Q: What does DFT-PBEsol give for the (110) surface of Y2CoZn (Fm-3m) (12.0 Å film)?
A: The calculated band gap is 0.00 eV.

Q: What does hybrid DFT (HSE06) give for GdPdSb₂ (#129)?
A: The calculated band gap is 0.00 eV.

Task: estimate the HSEsol result for the (101) WGe₂ surface (#139) (9.2 Å thick film).
Answer: calculated band gap 0.00 eV

Task: estimate the rev-vdW-DF2 result for VWRu (#129).
Answer: calculated band gap 0.00 eV

Task: estimate the optB86b-vdW result for the (010) TiWNi₂Si₂ surface (#11) (9.0 Å thick film).
Answer: calculated band gap 0.00 eV

Task: estimate the rVV10 result for a 2D slab of VSn₂S₆ (#148) (1L nanosheet).
Answer: calculated band gap 0.00 eV

Q: What does hybrid DFT (HSE06) give for the (101) HfMo₂Ga₂ surface (#127) (10.6 Å thick film)?
A: The calculated band gap is 0.00 eV.

Task: estimate the r2SCAN+rVV10 result for the (100) V₃Ru₄Ni surface (#139) (4.2 Å thick film).
Answer: calculated band gap 0.00 eV

Q: What does DFT-PBEsol give for the (001) surface of ScPdGa (Pnma) (7.5 Å film)?
A: The calculated band gap is 0.00 eV.

Q: What does HSEsol give for CsHg₂GaTe₄ (#23)?
A: The calculated band gap is 1.99 eV.

Task: estimate the HSE12s result for TiCo2Al5 (I4/mmm).
Answer: calculated band gap 0.00 eV

Q: What does r2SCAN+SOC give for the (010) Hf₅C₄N surface (#71) (9.2 Å thick film)?
A: The calculated band gap is 0.00 eV.